The etch step (*O)3SiF + HF(g) → (*O)2SiF2 + *OH (HF breaking the Si-O back bond, with a neighbouring group of the surface as the proton's relay) on hydroxylated α-cristobalite SiO2(101) surface with a single-silanol density of 4.9 OH/nm² (1.63 nm² cell) was studied in ωB97M-V//r2SCAN+rVV10 (remark: not checked against measurements), where its E_ads of the reactant prior to reaction (more negative = stronger binding) equals -0.61 eV, its reaction energy referenced to the separated reactants equals 0.28 eV and its reaction energy relative to the separated reactants, at the most favorable site found equals -0.41 eV.
The reaction BCl3(g) + H* → BCl2* + HCl(g) (exchange with a surface group; the two bonds swap partners) at a surface Ge atom on H-passivated Ge(111) (1.25 nm² cell) was studied in ωB97M-V//r2SCAN+rVV10 with a CCSD(T) cluster correction (remark: not checked against measurements), where its adsorption energy before reaction, E(adsorbed) − E(separated) equals -0.12 eV, its overall reaction energy, from separated reactants to separated products equals 0.42 eV, its E(adsorbed products) − E(separated reactants), before desorption equals 0.26 eV and its energy of desorption of the gaseous product equals 0.15 eV.
The reaction CBr4(g) → CBr3* + Br* (dissociative adsorption; CBr3 goes to the In atom and Br to the P atom) at the two atoms of one dimer (bare In and bare P) on pristine mixed-dimer-terminated InP(001)-2×4 (2.77 nm² cell) was studied in HSE06-D3(BJ)//r2SCAN+rVV10 (remark: not checked against measurements), where its adsorption energy before reaction, E(adsorbed) − E(separated) equals -0.83 eV, its energy of reaction, from isolated reactants to product equals -1.54 eV and its reaction energy relative to the separated reactants, product at the best site found equals -2.99 eV.
The reaction H2O(g) → OH* + H* (dissociative adsorption; OH goes to the Si atom and H to the Ge atom) at the two atoms of one dimer (bare Si and bare Ge) on otherwise H-terminated Si(001)-(2×1) (2.36 nm² cell) was studied in r2SCAN+rVV10 (remark: not checked against measurements), where its adsorption energy before reaction, E(adsorbed) − E(separated) equals -0.80 eV and its energy of reaction, from isolated reactants to product equals -2.44 eV.
Within RPBE//r2SCAN+rVV10, the reaction Si-H* + MgCp2 → Si-Mg(C5H5)* + CpH (ligand exchange on a hydrogen-ended surface) on Si(111):H (one H per top-layer Si) (1.15 nm² cell) (remark: not checked against measurements) is found to have an E(pre-reaction complex) − E(surface) − E(gas-phase reactant) of 0.26 eV, an energy of the separated products relative to the separated reactants of 0.63 eV, an energy of reaction with all products still adsorbed, relative to the isolated reactants of 0.90 eV and a volatile by-product desorption energy of -0.27 eV.
The etch step (*N)2(*NH)Si(NH2) + HF(g) → (*N)2SiF(NH2)···*NH2 (HF adding across the Si-N back bond (to *NH)) on a-Si3N4 with 4.3 NH2/nm² and 4.3 NH/nm² (at the Si that starts bonded to N at 1.71, N at 1.71, N at 1.81 and N at 1.85 Å, 1.16 nm² cell) was studied in r2SCAN+rVV10 (remark: not checked against measurements; one patch of a glass that a learned potential made; one site of one small amorphous model; the surface is metastable, as it has a lower form), where its E_ads = E(surface + reactant) − E(surface) − E(reactant) equals -0.95 eV.
The reaction OH* + aniline → NHPh* + H2O (surface group's replacement) on hydroxylated MgO(111) with 13.1 bridging OH per nm² (0.91 nm² cell) was studied in ωB97M-V//r2SCAN+rVV10 (remark: not checked against measurements), where its adsorption energy before reaction, E(adsorbed) − E(separated) equals -0.59 eV.
Within HSE06-D3(BJ)//r2SCAN+rVV10, the reaction O-H* + Ta(NtBu)(NEt2)3 → O-Ta(NtBu)(NEt2)2* + HNEt2 (first ligand exchange) on amorphous InGaZnO4 with 6.9 OH per nm² (1.16 nm² cell) (remark: not checked against measurements; one patch of a glass that a learned potential made) is found to have an adsorption energy before reaction, E(adsorbed) − E(separated) of -1.68 eV, an overall reaction energy, from separated reactants to separated products of -1.77 eV, a ΔE_rxn from the separated reactants to the separated products, at the most favourable site found of -2.45 eV and an E(adsorbed products) − E(separated reactants), before desorption of -1.58 eV.
Within r2SCAN+rVV10, the reaction HfCl4 → HfCl3* + Cl* (dissociative adsorption) on clean wurtzite ZnO(10-10) surface (1.34 nm² cell) (remark: not checked against measurements) is found to have an adsorption energy before reaction, E(adsorbed) − E(separated) of -4.05 eV and an energy of reaction, from isolated reactants to product of -3.81 eV.
Within rev-vdW-DF2//r2SCAN+rVV10, the ligand transfer O* + NbF5 → O-NbF4* + F*, which hands F to a top Hf atom (originally bonded to 6 O) on clean (-111)-oriented slab of monoclinic HfO2 (1.31 nm² cell) (remark: not checked against measurements) is found to have an E_ads of the reactant prior to reaction (more negative = stronger binding) of -2.95 eV, a reaction energy referenced to the separated reactants of -2.83 eV and a reaction energy relative to the separated reactants, at the most favorable site found of -3.20 eV.
The ligand transfer F* + SiHCl(CH3)2 → Cl* + SiHF(CH3)2, which hands Cl to a top Hf atom (originally bonded to 6 F) on amorphous HfF4 (1.39 nm² cell) was studied in RPBE//r2SCAN+rVV10 (remark: not checked against measurements; one site of one small amorphous model), where its E_ads of the reactant prior to reaction (more negative = stronger binding) equals 0.17 eV, its net reaction energy including product desorption, relative to the separated reactants equals 0.00 eV, its energy of the adsorbed products relative to the separated reactants, before desorption equals 0.24 eV and its ΔE_des of the gaseous product equals -0.24 eV.
The reaction N-AlMe2* + NH2 → N-AlMe(CH2)* + NH3 (hydrogen abstraction by a radical; following N-H* + AlMe3 → N-AlMe2* + CH4; the grafted Al is bonded to one N and one NH2 of the surface) on AlN(10-10), with one NH2 on each top Al and one H on each top N (0.93 nm² cell) was studied in r2SCAN+rVV10 (remark: not checked against measurements; no other adsorption site was searched), where its E(pre-reaction complex) − E(surface) − E(gas-phase reactant) equals -0.19 eV.